Mo(110) on LiNbO3(11−20) (lithium niobate structure)
functional: r2SCAN+rVV10
vertical distance across the interface: 1.42 Å

RuAl(110)/Hf-terminated SrHfO$_{3}$(010) interface
functional: r2SCAN+rVV10
vertical distance across the interface: 1.96 Å

Co(0001)/Al-terminated Ti$_{2}$AlN(0001) interface
functional: r2SCAN+rVV10
vertical distance across the interface: 2.08 Å

Pt(111) on ZrO2(110) (polar orthorhombic hafnia structure)
functional: r2SCAN+rVV10
vertical distance across the interface: 2.12 Å

Re(0001)/YTaO$_{4}$(−111) interface
functional: r2SCAN+rVV10
vertical distance across the interface: 1.69 Å

Co(0001) on CaF2(111) (fluorite structure)
functional: r2SCAN+rVV10
vertical distance across the interface: 2.37 Å

Ni(001)/anatase-structured TiO$_{2}$(101) interface
functional: r2SCAN+rVV10
vertical distance across the interface: 1.52 Å

Au(001)/LiTaO$_{3}$(10−10) interface
functional: r2SCAN+rVV10
vertical distance across the interface: 1.71 Å

V(110)/NiSi$_{2}$(110) interface
functional: r2SCAN+rVV10
vertical distance across the interface: 1.99 Å

Au(001)/YF$_{3}$(111) interface
functional: r2SCAN+rVV10
vertical distance across the interface: 2.13 Å

Fe(110) on Hf-ended SrHfO3(101) (orthorhombic perovskite structure)
functional: r2SCAN+rVV10
vertical distance across the interface: 2.10 Å

Ag(111) on LaPO4(001) (monazite structure)
functional: r2SCAN+rVV10
vertical distance across the interface: 2.15 Å

Cu(001)/La$_{2}$O$_{3}$(0001) interface
functional: r2SCAN+rVV10
vertical distance across the interface: 2.03 Å

Bi(0001)/AlF$_{3}$(01−12) interface
functional: r2SCAN+rVV10
vertical distance across the interface: 2.07 Å

Ni(111) on MoO2(010) (tugarinovite structure)
functional: r2SCAN+rVV10
vertical distance across the interface: 1.40 Å

Cr(110) on MgTiO3(10−14) (ilmenite structure)
functional: r2SCAN+rVV10
vertical distance across the interface: 1.25 Å

CuAu(101)/Sr-terminated SrZrO$_{3}$(010) interface
functional: r2SCAN+rVV10
vertical distance across the interface: 2.69 Å

Au(111)/TiSi-terminated Ti$_{5}$Si$_{3}$(0001) interface
functional: r2SCAN+rVV10
vertical distance across the interface: 2.13 Å

TiN(001)/CdF$_{2}$(110) interface
functional: r2SCAN+rVV10
vertical distance across the interface: 1.96 Å

Pt(001) on CaF2(111) (fluorite structure)
functional: r2SCAN+rVV10
vertical distance across the interface: 2.43 Å

Pt(111)/MgAl$_{2}$O$_{4}$(001) interface
functional: r2SCAN+rVV10
vertical distance across the interface: 2.40 Å

W(110) on Li2SiO3(100) (lithium metasilicate structure)
functional: r2SCAN+rVV10
vertical distance across the interface: 2.35 Å

Pt(001)/ReO$_{3}$(110) interface
functional: r2SCAN+rVV10
vertical distance across the interface: 1.50 Å

Cu(111)/BaWO$_{4}$(101) interface
functional: r2SCAN+rVV10
vertical distance across the interface: 2.46 Å

Ti(0001)/YPO$_{4}$(100) interface
functional: r2SCAN+rVV10
vertical distance across the interface: 1.79 Å

Fe(110)/corundum-structured Al$_{2}$O$_{3}$(01−12) interface
functional: r2SCAN+rVV10
vertical distance across the interface: 2.04 Å

Li(110)/CoSi$_{2}$(111) interface
functional: r2SCAN+rVV10
vertical distance across the interface: 1.63 Å

Al(111) on RuO2(110) (rutile structure)
functional: r2SCAN+rVV10
vertical distance across the interface: 0.63 Å

Rh(001)/rock salt-structured TaN(001) interface
functional: r2SCAN+rVV10
vertical distance across the interface: 1.94 Å

TiAl(101)/α-silicon nitride-structured Si$_{3}$N$_{4}$(0001) interface
functional: r2SCAN+rVV10
vertical distance across the interface: 1.49 Å

Rh(111)/rutile-structured TiO$_{2}$(110) interface
functional: r2SCAN+rVV10
vertical distance across the interface: 1.79 Å

Mo(110)/BaO(001) interface
functional: r2SCAN+rVV10
vertical distance across the interface: 2.43 Å